Simulation summary

compound & method & remark & result \\
\hline
isolated Co adatom on Cu(111) whose top layer contains Mn at a fraction of 1/4 & transition-state theory on RPBE with PBEsol's prefactor & not checked against measurements; the added element's arrangement is assumed; only a scale, as the barrier is under 3 kT & single-path hopping rate in the most favorable direction at 25 °C 3.5e+11 s⁻¹; single-path hopping rate in the most favorable direction at 100 °C 5.5e+11 s⁻¹; single-path hopping rate in the most favorable direction at 250 °C 9.1e+11 s⁻¹; single-path hopping rate in the most favorable direction at 400 °C 1.2e+12 s⁻¹ \\
a single Nb adatom on Al(111) & transition-state theory on RPBE with r2SCAN+rVV10's prefactor & the same calculation in r2SCAN+rVV10 missed its lab check on barriers; functionals disagree on its spin & single-path hopping rate in the most favorable direction at 25 °C 9.6e+09 s⁻¹; single-path hopping rate in the most favorable direction at 100 °C 2.9e+10 s⁻¹; single-path hopping rate in the most favorable direction at 250 °C 1.1e+11 s⁻¹ \\